{"formula": "polar o-HfO2 with 6.25% of the cations replaced by Er and 1.56% of the O sites left vacant as compensation", "case": "(001) film at 0% biaxial strain, one quasi-random Hf30Er2O63 cell, lowest unconstrained path found for polarization reversal in 32 formula units", "xc": "r2SCAN meta-GGA", "remark": "not checked against measurements; the path passes a structure below both polar states", "polarization reversal barrier [meV per formula unit]": 33.3}
{"formula": "gas-phase reaction C6H5NH2 + SiCl(OSiH3)3 → HCl + Si(OSiH3)3(NHC6H5)", "case": "second reactant: a molecular model of a chloride; surface modeled: silica", "xc": "ωB97M-V//ωB97X-D3(BJ)", "remark": "not checked against measurements", "free enthalpy of reaction Δ_rG at 200 °C and 1 bar [kJ/mol]": 42.4, "free enthalpy of reaction Δ_rG at 300 °C and 1 bar [kJ/mol]": 46.9, "free enthalpy of reaction Δ_rG at 400 °C and 1 bar [kJ/mol]": 51.4}
{"formula": "O interstitial near the Si2N2O–Si(001) interface", "case": "0.3 Å into the Si from interface 2, bonded to 2 Si at charge 0, bonded to 2 Si at charge -2, Fermi level at the VBM of Si, against O2 molecules", "xc": "r2SCAN meta-GGA", "remark": "one site in one model; not checked against measurements", "formation energy of the 0 charge state [eV]": -3.55}
{"formula": "gas-phase oxygen transfer Cu(hfac) + N2O → CuO(hfac) + N2", "case": "hfac: hexafluoroacetylacetonate", "xc": "ωB97X-D3(BJ)", "TS entropy for step 2 of 2 at 298 K and 1 bar relative to the separated reactants, triplet path [J/(mol K)]": -133.8, "ΔZPE‡ of step 2 of 2, triplet, vs. separated reactants [kJ/mol]": -7.3}
{"formula": "amorphous phase of Ru24W36N40", "case": "melt-quenched, atoms at rest", "xc": "PBEsol + Kubo-Greenwood", "remark": "the same calculation in r2SCAN missed its lab check on glasses; a learned potential made the glass", "residual electrical resistivity [uOhm cm]": 225}
{"formula": "pristine (110) facet of rutile-type SnO2", "case": "N atom (in C9H17HfN2; bonded to 2 C and Hf; N-C 1.41 to 1.44 Å, N-Hf 2.12 Å) of reacted HfCp(NMe2)3 (split into C9H17HfN2 (on O) and C2H6N (on Sn)), coverage 0.78 per nm²", "xc": "r2SCAN+rVV10", "remark": "other products may be lower", "height along the surface normal, measured from the adsorbate-free slab's topmost heavy atom [angstrom]": 2.1}
{"formula": "rhombohedral LaAlO3", "sg": "R-3c", "case": "Sb on Al's site, in its lowest form at each charge", "xc": "HSE06 hybrid DFT", "remark": "rough, as the host's stress is far from linear; it may have changed its form; not checked against measurements", "CTL (+2/0) referenced to the valence band edge at -1% strain, uniaxial loading along [100] [eV]": 4.376, "CTL (+2/0) referenced to the valence band edge at +1% strain, uniaxial loading along [100] [eV]": 4.320}
{"formula": "hydroxylated anatase TiO2(001), with 4.7 terminal OH per nm²", "case": "N atom (bonded to 2 H and N, and to Ti of the surface; one of 2 alike) of intact adsorbed N2H4, coverage 0.78 per nm²", "xc": "r2SCAN on r2SCAN+rVV10 geometries", "remark": "the real surface's full reconstruction is left out", "ground-state Bader charge of N [e]": -0.81, "Bader charge of N with the core hole (hole charge included) [e]": -0.94, "Bader electrons gained by the adsorbate upon core-hole creation (overestimates the charge transfer)": 0.24}
{"formula": "ZrSi2", "sg": "Cmcm", "case": "B migration by the interstitial mechanism, at rest B takes a site of Si and pushes that atom out, at the highest saddle for diffusion within the (010) plane, B next to 2 Si and 1 Zr, host Si displaced off the lattice sites", "xc": "r2SCAN meta-GGA", "d_min(B-Si) [angstrom]": 1.85, "d_min(B-Zr) [angstrom]": 2.35, "off-center displacement of B from the vacancy at the nearest ideal Si site [angstrom]": 1.09, "jump length of B [angstrom]": 2.32}
{"formula": "bixbyite indium(III) oxide", "sg": "Ia-3", "case": "vanadium at the In position, charge +1, spin 1/2, on the In site with 6 O at a mean 2.19 Å, about C2 symmetry, nucleus: In with 6 O at 2.11 to 2.26 Å, 3.83 Å from the atom with the most spin, mean of 2 alike", "xc": "PBEsol on HSE06 geometries", "indium-115 quadrupole coupling constant eQV_zz/h [MHz]": -148, "spin density integrated over the atom's Voronoi cell [electrons]": 0.002}
{"formula": "single-atom Ti adsorbate on free-standing puckered SnSe monolayer", "xc": "HSE06 hybrid DFT", "remark": "a further charge may be stable; a charge is only barely stable", "q_max (stable charge states) [e]": 2, "minimum stable charge state [e]": -2}
{"formula": "interstitially incorporated Ge in amorphous Ta3N5", "case": "charge +2, Fermi level at mid-gap, mean over cells' lowest sites", "xc": "HSE06 on r2SCAN geometries", "remark": "not checked against measurements; a learned potential made the glass; charge or spin leaves the guest in some cells", "formation energy with μ_Ge set to the energy of an isolated Ge atom [eV]": -4.76}
{"formula": "product complex for the gas-phase ligand-exchange reaction WO(C2H5)F3 + Zn(C2H5)2 → WO(C2H5)2F2 + Zn(C2H5)F", "case": "singlet", "xc": "ωB97X-D3(BJ)", "r_Zn–F (bond formed during the reaction) [angstrom]": 1.96, "Zn–F Mayer BO (bond made in the reaction)": 0.39}
{"formula": "gaseous Se(NHMe)(NEtMe)", "case": "name: (ethylmethylamido)(methylamido)selenium", "xc": "binary-encounter-Bethe (BEB) theory on G0W0 levels//ωB97X-D3(BJ)", "remark": "this method missed its lab check", "peak total electron-impact ionisation cross-section [Å²]": 21.7}
{"formula": "pristine monoclinic ZrO2(-111)", "case": "O atom (bonded to C and Si) of intact adsorbed Si(OEt)4, coverage 0.75 per nm²", "xc": "r2SCAN+rVV10", "length of the O–C bond [angstrom]": 1.42, "length of the O–Si bond [angstrom]": 1.68, "height along the surface normal, measured from the adsorbate-free slab's topmost heavy atom [angstrom]": 2.9}
{"formula": "amorphous Ga-Zn mixed oxide with a molar Ga-to-Zn ratio of 1:1", "case": "O atom (neighbours Ga at 1.83 Å (which has 4 O), Zn at 1.92 Å (3 O), Zn at 1.92 Å (4 O); 2.86 Å from the defect) at an O vacancy (charge 0; the missing O was bonded to 1 Ga and 2 Zn; nearest metals Ga at 1.5 Å, Zn at 1.6 Å, Zn at 1.7 Å, Zn at 3.5 Å and Zn at 3.6 Å)", "xc": "r2SCAN ΔSCF", "remark": "not checked against measurements; a learned potential made the glass", "O 1s BE shift vs. mean O BE of the defect-free film [eV]": -0.29}